We ran r2SCAN+rVV10 on a metal-ferroelectric-metal stack of (001)-oriented P4mm BaTiO3 and Pt(001) electrodes at zero bias (17 cation planes thick, ending in TiO2, at -2% biaxial strain, fcc Pt strained to fit the film, abrupt single-domain model, planes counted from the interface that the polarization points away from) (remark: not checked against measurements) and found that its local cation–anion polar displacement normal to the interface at cation plane 1 is 0.08 Å, its local cation–anion polar displacement normal to the interface at cation plane 2 is 0.16 Å, its local cation–anion polar displacement normal to the interface at cation plane 3 is 0.17 Å, its local cation–anion polar displacement normal to the interface at cation plane 4 is 0.16 Å, its local cation–anion polar displacement normal to the interface at cation plane 5 is 0.17 Å and its local cation–anion polar displacement normal to the interface at cation plane 6 is 0.15 Å.
We ran r2SCAN+rVV10 on a shorted capacitor of wurtzite Zn0.67Mg0.33O (0001) between Pt(111) electrodes (8 cation planes thick, ordered alloy with zigzag chains of the rarer cation, fcc Pt strained to fit the film, abrupt single-domain model, planes counted from the interface that the polarization points away from) (remark: not checked against measurements) and found that its local cation–anion polar displacement normal to the interface at cation plane 1 is 0.55 Å, its local cation–anion polar displacement normal to the interface at cation plane 2 is 0.62 Å, its local cation–anion polar displacement normal to the interface at cation plane 3 is 0.62 Å, its local cation–anion polar displacement normal to the interface at cation plane 4 is 0.62 Å, its local cation–anion polar displacement normal to the interface at cation plane 5 is 0.62 Å and its local cation–anion polar displacement normal to the interface at cation plane 6 is 0.62 Å.
When a shorted capacitor of polar (Pca21) Hf0.5Zr0.5O2 (111) between Pt(111) electrodes (6 cation planes thick, ordered alloy, fcc Pt strained to fit the film, abrupt single-domain model, polarization counted from cubic fluorite, polarized from bottom to top, with one O vacancy just under cation plane 2 from the bottom (by its place in the cubic fluorite), on a site that is threefold in the bulk, one per 45 Å², neutral cell, planes counted from the interface that the polarization points away from) is calculated with r2SCAN+rVV10 (remark: not checked against measurements; an electrode reconstructed; the defect is spread over several sites), the local cation–anion polar displacement normal to the interface at cation plane 1 is -0.23 Å, the local cation–anion polar displacement normal to the interface at cation plane 2 is 0.15 Å, the local cation–anion polar displacement normal to the interface at cation plane 3 is 0.16 Å, the local cation–anion polar displacement normal to the interface at cation plane 4 is 0.19 Å, the local cation–anion polar displacement normal to the interface at cation plane 5 is 0.18 Å and the local cation–anion polar displacement normal to the interface at cation plane 6 is 0.25 Å.
We ran r2SCAN+rVV10 on a zero-bias MIM junction of FE Hf0.5Zr0.5O2(001) (Pca2_1) with W(110) on both sides (8 cation planes thick, ordered alloy, bcc W strained to fit the film, abrupt single-domain model, polarization counted from cubic fluorite, with Ta in place of all the outermost cations and 1/2 O added for each outermost cation at its top interface, polarized away from the top interface, planes counted from the interface that the polarization points away from) (remark: not checked against measurements) and found that its local cation–anion polar displacement normal to the interface at cation plane 1 is -0.09 Å, its local cation–anion polar displacement normal to the interface at cation plane 2 is 0.26 Å, its local cation–anion polar displacement normal to the interface at cation plane 3 is 0.28 Å, its local cation–anion polar displacement normal to the interface at cation plane 4 is 0.29 Å, its local cation–anion polar displacement normal to the interface at cation plane 5 is 0.29 Å and its local cation–anion polar displacement normal to the interface at cation plane 6 is 0.30 Å.
When the Cu(001)/wz-AlN(0001)/Cu(001) heterostructure under short-circuit conditions (8 cation planes thick, fcc Cu strained to fit the film, abrupt single-domain model, planes counted from the interface that the polarization points away from) is calculated with r2SCAN+rVV10 (remark: not checked against measurements; the electrode is strained by up to 6.4%), the local cation–anion polar displacement normal to the interface at cation plane 1 is 0.55 Å, the local cation–anion polar displacement normal to the interface at cation plane 2 is 0.57 Å, the local cation–anion polar displacement normal to the interface at cation plane 3 is 0.58 Å, the local cation–anion polar displacement normal to the interface at cation plane 4 is 0.57 Å, the local cation–anion polar displacement normal to the interface at cation plane 5 is 0.57 Å and the local cation–anion polar displacement normal to the interface at cation plane 6 is 0.57 Å.
We ran r2SCAN+rVV10 on a P4mm BaTiO3(001) slab between two RuO2-terminated SrRuO3(001) electrodes held at the same potential (17 cation planes thick, ending in BaO, at -1% biaxial strain, cubic perovskite SrRuO3 strained to fit the film, abrupt single-domain model, planes counted from the interface that the polarization points away from) (remark: not checked against measurements) and found that its local cation–anion polar displacement normal to the interface at cation plane 1 is 0.06 Å, its local cation–anion polar displacement normal to the interface at cation plane 2 is 0.11 Å, its local cation–anion polar displacement normal to the interface at cation plane 3 is 0.10 Å, its local cation–anion polar displacement normal to the interface at cation plane 4 is 0.11 Å, its local cation–anion polar displacement normal to the interface at cation plane 5 is 0.09 Å and its local cation–anion polar displacement normal to the interface at cation plane 6 is 0.12 Å.
When a metal-ferroelectric-metal stack of (001)-oriented P4mm PbTiO3 and Pt(001) electrodes at zero bias (13 cation planes thick, ending in PbO, fcc Pt strained to fit the film, abrupt single-domain model, planes counted from the interface that the polarization points away from) is calculated with r2SCAN+rVV10 (remark: not checked against measurements), the local cation–anion polar displacement normal to the interface at cation plane 1 is 0.46 Å, the local cation–anion polar displacement normal to the interface at cation plane 2 is 0.31 Å, the local cation–anion polar displacement normal to the interface at cation plane 3 is 0.45 Å, the local cation–anion polar displacement normal to the interface at cation plane 4 is 0.33 Å, the local cation–anion polar displacement normal to the interface at cation plane 5 is 0.45 Å and the local cation–anion polar displacement normal to the interface at cation plane 6 is 0.33 Å.
When a shorted capacitor of wurtzite Al0.75Sc0.25N (0001) between Ti-ended TiB2(0001) electrodes (8 cation planes thick, ordered alloy with zigzag chains of the rarer cation, AlB2-type TiB2 strained to fit the film, abrupt single-domain model, planes counted from the interface that the polarization points away from) is calculated with r2SCAN+rVV10 (remark: not checked against measurements; the electrode is strained by up to 6.8%), the local cation–anion polar displacement normal to the interface at cation plane 1 is 0.56 Å, the local cation–anion polar displacement normal to the interface at cation plane 2 is 0.56 Å, the local cation–anion polar displacement normal to the interface at cation plane 3 is 0.56 Å, the local cation–anion polar displacement normal to the interface at cation plane 4 is 0.56 Å, the local cation–anion polar displacement normal to the interface at cation plane 5 is 0.56 Å and the local cation–anion polar displacement normal to the interface at cation plane 6 is 0.56 Å.
We ran r2SCAN+rVV10 on the Pt(001)/wz-Al0.67Sc0.33N(0001)/Pt(001) heterostructure under short-circuit conditions (8 cation planes thick, ordered alloy with zigzag chains of the rarer cation, fcc Pt strained to fit the film, abrupt single-domain model, planes counted from the interface that the polarization points away from) (remark: not checked against measurements; the electrode is strained by up to 5.8%) and found that its local cation–anion polar displacement normal to the interface at cation plane 1 is 0.43 Å, its local cation–anion polar displacement normal to the interface at cation plane 2 is 0.50 Å, its local cation–anion polar displacement normal to the interface at cation plane 3 is 0.50 Å, its local cation–anion polar displacement normal to the interface at cation plane 4 is 0.51 Å, its local cation–anion polar displacement normal to the interface at cation plane 5 is 0.50 Å and its local cation–anion polar displacement normal to the interface at cation plane 6 is 0.49 Å.
We ran r2SCAN+rVV10 on a shorted capacitor of wurtzite AlN (0001) between Pt(111) electrodes (10 cation planes thick, fcc Pt strained to fit the film, abrupt single-domain model, planes counted from the interface that the polarization points away from) (remark: not checked against measurements; an electrode reconstructed) and found that its local cation–anion polar displacement normal to the interface at cation plane 1 is 0.51 Å, its local cation–anion polar displacement normal to the interface at cation plane 2 is 0.59 Å, its local cation–anion polar displacement normal to the interface at cation plane 3 is 0.59 Å, its local cation–anion polar displacement normal to the interface at cation plane 4 is 0.59 Å, its local cation–anion polar displacement normal to the interface at cation plane 5 is 0.59 Å and its local cation–anion polar displacement normal to the interface at cation plane 6 is 0.59 Å.
When a metal-ferroelectric-metal stack of (001)-oriented P4mm BaTiO3 and Pd(001) electrodes at zero bias (17 cation planes thick, ending in TiO2, fcc Pd strained to fit the film, abrupt single-domain model, planes counted from the interface that the polarization points away from) is calculated with r2SCAN+rVV10 (remark: not checked against measurements), the local cation–anion polar displacement normal to the interface at cation plane 1 is 0.07 Å, the local cation–anion polar displacement normal to the interface at cation plane 2 is 0.07 Å, the local cation–anion polar displacement normal to the interface at cation plane 3 is 0.11 Å, the local cation–anion polar displacement normal to the interface at cation plane 4 is 0.08 Å, the local cation–anion polar displacement normal to the interface at cation plane 5 is 0.11 Å and the local cation–anion polar displacement normal to the interface at cation plane 6 is 0.08 Å.
We ran r2SCAN+rVV10 on a short-circuited SrRuO3(001)/wurtzite Al0.67Sc0.33N(0001)/SrRuO3(001) capacitor with RuO2-terminated electrodes (8 cation planes thick, ordered alloy with zigzag chains of the rarer cation, cubic perovskite SrRuO3 strained to fit the film, single domain, planes counted from the interface that the polarization points away from) (remark: not checked against measurements; the electrode is strained by up to 6.2%; an electrode reconstructed; an interface reacted) and found that its local cation–anion polar displacement normal to the interface at cation plane 1 is 0.78 Å, its local cation–anion polar displacement normal to the interface at cation plane 2 is 0.45 Å, its local cation–anion polar displacement normal to the interface at cation plane 3 is 0.44 Å, its local cation–anion polar displacement normal to the interface at cation plane 4 is 0.44 Å, its local cation–anion polar displacement normal to the interface at cation plane 5 is 0.45 Å and its local cation–anion polar displacement normal to the interface at cation plane 6 is 0.45 Å.
We ran r2SCAN+rVV10 on a shorted capacitor of tetragonal (P4mm) PbTiO3 (001) between SrO-ended SrRuO3(001) electrodes (17 cation planes thick, ending in TiO2, cubic perovskite SrRuO3 strained to fit the film, abrupt single-domain model, planes counted from the interface that the polarization points away from) (remark: not checked against measurements) and found that its local cation–anion polar displacement normal to the interface at cation plane 1 is 0.18 Å, its local cation–anion polar displacement normal to the interface at cation plane 2 is 0.19 Å, its local cation–anion polar displacement normal to the interface at cation plane 3 is 0.17 Å, its local cation–anion polar displacement normal to the interface at cation plane 4 is 0.19 Å, its local cation–anion polar displacement normal to the interface at cation plane 5 is 0.17 Å and its local cation–anion polar displacement normal to the interface at cation plane 6 is 0.19 Å.
We ran r2SCAN+rVV10 on a short-circuited Re(0001)/wurtzite GaN(0001)/Re(0001) capacitor (8 cation planes thick, hcp Re strained to fit the film, abrupt single-domain model, planes counted from the interface that the polarization points away from) (remark: not checked against measurements) and found that its local cation–anion polar displacement normal to the interface at cation plane 1 is 0.68 Å, its local cation–anion polar displacement normal to the interface at cation plane 2 is 0.65 Å, its local cation–anion polar displacement normal to the interface at cation plane 3 is 0.65 Å, its local cation–anion polar displacement normal to the interface at cation plane 4 is 0.65 Å, its local cation–anion polar displacement normal to the interface at cation plane 5 is 0.65 Å and its local cation–anion polar displacement normal to the interface at cation plane 6 is 0.65 Å.
When wurtzite GaN(0001) sandwiched between short-circuited Mo-terminated MoN(0001) electrodes (8 cation planes thick, NiAs-type MoN strained to fit the film, single domain, planes counted from the interface that the polarization points away from) is calculated with r2SCAN+rVV10 (remark: not checked against measurements; an interface reacted), the local cation–anion polar displacement normal to the interface at cation plane 1 is 0.69 Å, the local cation–anion polar displacement normal to the interface at cation plane 2 is 0.64 Å, the local cation–anion polar displacement normal to the interface at cation plane 3 is 0.65 Å, the local cation–anion polar displacement normal to the interface at cation plane 4 is 0.65 Å, the local cation–anion polar displacement normal to the interface at cation plane 5 is 0.65 Å and the local cation–anion polar displacement normal to the interface at cation plane 6 is 0.65 Å.
When a zero-bias MIM junction of FE Hf0.5Zr0.5O2(111) (Pca2_1) with Ru(0001) on both sides (6 cation planes thick, ordered alloy, hcp Ru strained to fit the film, abrupt single-domain model, polarization counted from cubic fluorite, polarized from bottom to top, with one O vacancy just above cation plane 5 from the bottom (by its place in the cubic fluorite), on a site that is threefold in the bulk, one per 45 Å², neutral cell, planes counted from the interface that the polarization points away from) is calculated with r2SCAN+rVV10 (remark: not checked against measurements), the local cation–anion polar displacement normal to the interface at cation plane 1 is 0.12 Å, the local cation–anion polar displacement normal to the interface at cation plane 2 is 0.15 Å, the local cation–anion polar displacement normal to the interface at cation plane 3 is 0.14 Å, the local cation–anion polar displacement normal to the interface at cation plane 4 is 0.13 Å, the local cation–anion polar displacement normal to the interface at cation plane 5 is 0.13 Å and the local cation–anion polar displacement normal to the interface at cation plane 6 is 0.44 Å.